First-principles data

compound; symmetry; case; theory; remark; calculated energy band gap [eV]; experiment
InB3P4; P-43m; +2.4% uniaxial strain along [111], other dimensions held; GFN1-xTB (tight binding); -; 0.00; -
ordered Al₀.₇₅In₀.₂₅N; Pm3̄m, no. 221; at 3 GPa; HSE06@PBE; -; 3.41; -
NbMo₅ intermetallic; Cmmm, no. 65; +1% biaxial strain in the (001) plane; GGA-PBEsol; -; 0.00; -
Sr₂AlSbO₆; Fm3̄m, no. 225; -; HSE; -; 3.51; -
ordered In₀.₅Ga₀.₅Sb; P3m1, no. 156; +5.4% shear strain between [1-100] and [0001]; HSE06+D3(BJ); doubtful: the step to a band edge, which was taken from another method's bands, may not hold here; 0.00; unstrained In0.5Ga0.5Sb (alloy, F-43m): band gap = 0.43 eV
MgSnO3; I4/mcm; -; HSE; -; 3.18; MgSnO3 (phase not stated): optical gap = 3.38 eV (film, direct allowed, spray-deposited from 1:1 Mg:Sn solution, annealed at 500 C, Tauc plot)
Sr₆N₂PSb; P4/mmm, no. 123; -; HSE06@PBE; -; 1.32; -
GeHf3O8; C2; +2.25% shear strain between [001] and [010]; GGA-PBEsol; -; 4.60; -